Simulation summary

## theta-alumina, Mg at the Al position (MgAl), charge 0, spin 1/2, on the Al site with 6 O at a mean 1.93 Å, about C1 symmetry, nucleus: O with 2 Al at 1.83 to 1.96 Å and 1 Mg at 2.12 Å, with the most spin
HSE06 results
remark: HSE06, which gave the structure, may spread the hole too far
¹⁷O A-tensor eigenvalue of smallest magnitude: 70.3 MHz
principal component of A(¹⁷O) with the second-largest magnitude: 70.9 MHz
oxygen-17 hyperfine interaction tensor eigenvalue farthest from zero: -292 MHz
core contribution to the ¹⁷O Fermi contact term: 101 MHz

## monoclinic HfO2 [P21/c], Re on Hf's site
r2SCAN results
Bader charge of the Re atom in charge state -4: 0.66 e

## bare (110)-oriented Mo, band of the umbrella of CH3 bonded to three Mo (mixed with the antisymmetric deformation of CH3 bonded to three Mo; one mode per cell) at the reacting site after the step AlMe2(OiPr) → AlMe(OiPr)* + Me*, 1.1 nm² cell
PBEsol results
remark: not checked against measurements; the product may have lower forms
absolute IR intensity A per cell (E-field perpendicular to the surface): 3.2 km/mol

## SiH3 on Ni/Si-terminated NiSi(111) with 8.6 preadsorbed CO per nm², 1.16 nm² cell
rev-vdW-DF2 results
remark: the surface itself rearranges; the layer rearranges into a higher form than its reference, and a lower one may exist
q_Bader(ads): 0.20 e
ΔΦ (after minus before adsorption): -0.05 eV
harmonic ν_max of the adsorbate: 2221 cm⁻¹

## β-Si3N4(0001) with 6.0 NH2 and 6.0 NH per nm², reaction N-H* + AlMe2Cl → N-AlMe2* + HCl (first ligand exchange), 1.50 nm² cell
rev-vdW-DF2//r2SCAN+rVV10 results
remark: not checked against measurements
initial-state adsorption energy ΔE_ads (negative if energetically favourable): -1.64 eV
overall reaction energy ΔE (isolated reactants → isolated products): 0.29 eV
reaction energy ΔE at the best site sampled, with reactants and products at infinite separation: 0.24 eV
net energy change for adsorption plus surface reaction, starting from separated reactants and excluding product desorption: 0.03 eV
energy required to desorb the gaseous product: 0.26 eV

## one H atom filling a single Ta vacancy 3.3 Å beneath the Si-terminated (10-12) facet of TaSi2, H sits at the side of the vacancy, whose formation is included
rev-vdW-DF2 results
remark: this method missed its lab check on pure metals
substitutional formation energy of H on the Ta site relative to ½ H2(g) and bulk Ta: 3.33 eV
E_seg (vs. equivalent site 4.2 Å deep, negative when this site is preferred): -0.60 eV

## Ge atom occupying an Ti site in amorphous TiB2, mean over sites
RPBE on r2SCAN geometries results
remark: not checked against measurements; a learned potential made the glass; some hops end in hardly any well; other atoms move most in some hops; some hops differ from the host atom's; sites were chosen for an easy hop of the host's atom
vacancy-assisted diffusion activation energy measured from the Ti self-diffusion value (difference of migration barriers, less the binding to the vacancy): -0.93 eV

## the reaction iPr-amd* → CH3CH(CH3)NCCH3* + CH3CH(CH3)N* on Al-terminated Ni2Al3(10-11), iPr-amd: N,N'-diisopropylacetamidinate
rev-vdW-DF2 results
remark: not checked against measurements
ΔE of reaction with adsorbates at infinite separation: -0.87 eV

## the gas-phase dissociative electron attachment e⁻ + TeH(NHtBu) → TeH + NHtBu⁻
PBE0-D3(BJ)//ωB97X-D3(BJ) results
remark: not checked against measurements
thermochemical threshold at 0 K: 1.29 eV

## vapor-phase protolysis WO2Cl2 + HN(CH3)2 -> WO2(N(CH3)2)Cl + HCl
ωB97X-D3(BJ) results
activation entropy at 298 K and 1 bar relative to the separated reactants on the singlet surface: -164.8 J/(mol K)
ΔZPE‡ (singlet, relative to separated reactants): -10.1 kJ mol⁻¹

## wurtzite aluminum nitride [P63mc, #186], C-S pair (CN–SN), charge +1, spin 1/2, about Cs symmetry, nucleus: Al with 4 N at 1.88 to 1.90 Å, 4.76 Å from the atom with the most spin, mean of 2 alike
PBEsol on HSE06 geometries results
²⁷Al CQ: 2.45 MHz
atomic spin population (Voronoi partitioning): 0.005 electrons

## β-Ga2O3 [C2/m], Bi on Ga's site, on the Ga site with 6 O neighbours at a mean 2.00 Å, net spin 0 μB at charge +2 and 1 μB at charge +1
DD-r2SCAN results
remark: such barriers missed their lab check, and real ones can be far lower
Marcus electron-capture barrier, q = +2: 0.43 eV

## a-InZnO (In:Zn = 1:1), O atom (bonded to 3 In and 1 Zn at 1.95 to 2.53 Å), defect-free, quenched sample 7
r2SCAN results
remark: such values missed their lab check; a learned potential made the glass
¹⁷O QCC (C_Q): -2.19 MHz
quadrupolar asymmetry: 0.17

## non-crystalline In–Ga–Zn oxide with [In]:[Ga]:[Zn] = 2:1:3, O atom (bonded to 1 In, 1 Ga and 2 Zn; 3.08 Å from the defect) at an O vacancy (charge +2; the missing O was bonded to 2 In and 1 Zn; nearest metals Zn at 2.3 Å, In at 2.3 Å, In at 2.8 Å, In at 3.1 Å and In at 3.2 Å)
r2SCAN results
remark: not checked against measurements; a learned potential made the glass; without the cell's charged background, about 0.2 eV higher per unit of positive charge; with the core hole its sign may differ
O 1s binding energy shift without final-state effects, relative to the O average in the defect-free film: 0.45 eV
initial-state oxygen 1s core-electron binding energy minus that of the same atom without the defect: 0.03 eV

## zircon-type hafnium silicate, P at the Si position (PSi), charge -1, atom: Si with 4 O at 1.67 to 1.71 Å and 1 P at 2.31 Å, 2.3 Å from the defect
PBEsol ΔSCF on r2SCAN geometries results
remark: such values missed their lab check; the frozen core may make Si's shifts 10 to 20% too large
Si 2p core-level shift relative to the perfect crystal: -0.58 eV

## Si(111) with a full monolayer of CH3 in on-top sites, F atom (bonded to C of the surface) of reacted XeF2 (split into Xe (with no bond to the surface), CH3F (with CH3 from the slab, with no bond to the surface) and F (on Si)), coverage 0.87 per nm²
r2SCAN ΔSCF on r2SCAN+rVV10 geometries results
remark: its lab check passed, but had no case like this; other products may be lower
F 1s core-level binding energy (CLBE, from the surface's pre-adsorption vacuum level, aligned to one measured peak): 691.35 eV

## SiHCl3* dissociation into SiCl3* and H* on the Si-terminated (112) surface of tetragonal MoSi2 with 8.1 preadsorbed Cl atoms per nm², 1.24 nm² cell
RPBE//rev-vdW-DF2 results
remark: the layer has a lower arrangement that the search missed; the surface itself rearranges; the layer rearranges into a higher form than its reference, and a lower one may exist; may include a further rebuilding of the surface; it binds differently on the clean surface
difference in gas-referenced transition-state energy between the covered and clean surfaces (covered − clean): 2.73 eV

## cubic diamond (carbon), Be-S pair (BeC–SC), charge -1, spin 1/2, about Cs symmetry, nucleus: Be with 3 C at 1.61 Å and 1 S at 1.76 Å, part of the defect, 1.76 Å from the atom with the most spin
HSE06 results
smallest-magnitude principal ⁹Be hyperfine value: 0.76 MHz
⁹Be hyperfine eigenvalue with the intermediate magnitude: 1.53 MHz
⁹Be hyperfine eigenvalue with the largest magnitude: 2.14 MHz

## a bilayer of H-WSTe (Te-W-S from the bottom) on H-WSTe (S-W-Te from the bottom) in AbA CbC stacking, sites lettered from the bottom, anions in capitals
optB86b-vdW results
remark: not checked against measurements; sensitive to the choice of valence shells
total energy referenced to the AbA BaB-stacked structure: 52.92 meV per unit cell
van der Waals gap (distance between facing atomic planes): 3.815 Å

## (101)-oriented alpha-cristobalite SiO2 with a silanol number of 4.9 OH/nm2 (all single silanols), reaction Si-O-H* + SiH3(NiPr2) → Si-O-SiH3* + HNiPr2 (next cycle's ligand exchange; following O-H* + SiCl4 → O-SiCl3* + HCl and then O-SiCl3* + H2O → O-SiCl2(OH)* + HCl and then O-SiCl2(OH)* + H2O → O-SiCl(OH)2* + HCl and then O-SiCl(OH)2* + H2O → O-Si(OH)3* + HCl; the grafted Si is bonded to one O of the surface), 1.63 nm² cell
RPBE//r2SCAN+rVV10 results
remark: not checked against measurements
initial-state adsorption energy ΔE_ads (negative if energetically favourable): 0.32 eV
overall reaction energy ΔE (isolated reactants → isolated products): -0.67 eV
reaction energy ΔE at the best site sampled, with reactants and products at infinite separation: -0.71 eV

## the reactant complex of the gas-phase abstraction Cu(iPr-amd) + NH2 → Cu(CH3CH(CH3)NC(CH3)NC(CH3)CH3) + NH3, doublet; iPr-amd: N,N'-diisopropylacetamidinate
r2SCAN-D4//ωB97X-D3(BJ) results
remark: not checked against measurements
H_rel (298 K, separated reactants as zero): -254.9 kJ mol⁻¹

## reaction Ti(CH3)2Cp2* → Ti(CH2)(CH3)Cp2* + H* on Si-terminated C54-TiSi2(111) precovered with 8.8 Si per nm², 1.82 nm² cell
harmonic transition-state theory on r2SCAN+rVV10//rev-vdW-DF2 results
remark: the same calculation in rev-vdW-DF2 missed its lab check on clean surfaces' barriers; the search may have missed a lower arrangement of the layer; only an estimate, as no saddle converged; may be too fast, as any rise to the separated fragments isn't counted
log10 of the reactive uptake coefficient per gas-surface collision at T = 300 °C: -2.6

## monoclinic ZrO2 [P21/c], Mg on Zr's site next to Ti on Zr's site, charge -1, spin 1/2, about C1 symmetry, nucleus: O with 2 Zr at 2.01 to 2.04 Å and 1 Mg at 2.10 Å, 2.71 Å from the atom with the most spin
HSE06 results
remark: this charge is never the stable one
isotropic hyperfine parameter a for ¹⁷O: -6.85 MHz
¹⁷O anisotropic HFCC A_aniso (A∥ = A_iso + 2A_aniso): -6.75 MHz
CQ(¹⁷O): 1.07 MHz
η_EFG: 0.15
atomic spin population (Voronoi partitioning): 0.037 electrons
net s-electron spin within the atom's projector augmented-wave sphere: 0.001 electrons

## Rh_1 on Pt(111)
PBEsol results
remark: the same calculation in r2SCAN+rVV10 missed its lab check on metal adatoms
adsorption energy referenced to the isolated gas-phase atom (negative if bound): -4.803 eV